Calculations on 2H-SiGe with DFT (r2SCAN) (remark: doubtful: it includes the strain energy of another functional's geometry) yield an energy relative to the P3m1 phase of 17.57 meV/atom.

Calculations on zinc tin arsenide [P-4m2] with MS2 (remark: doubtful: it includes the strain energy of another functional's geometry) yield an energy relative to the P3m1 phase of -47.82 meV/atom.

With rVV10, we obtain for 3C-SiC [F-43m] an energy relative to the P3m1 phase of -785.5 meV/atom.

With PET-MAD-S 1.6 (machine-learned potential), we obtain for L11 PtCu [R-3m] an energy relative to the P3m1 phase of -77.29 meV/atom.